Computed values

compound  symmetry  case  theory  remark  net spin magnetization integrated over the cell [Bohr magnetons]  highest spin magnetic moment among all atomic sites [Bohr magnetons]
Mg2TeCl2  R-3m  Sb substituting for Te, 1 in 7  r2SCAN+D3(BJ)  doubtful: the moment doesn't fit the electron count, so bands are partly filled on this k-mesh  0.556  0.139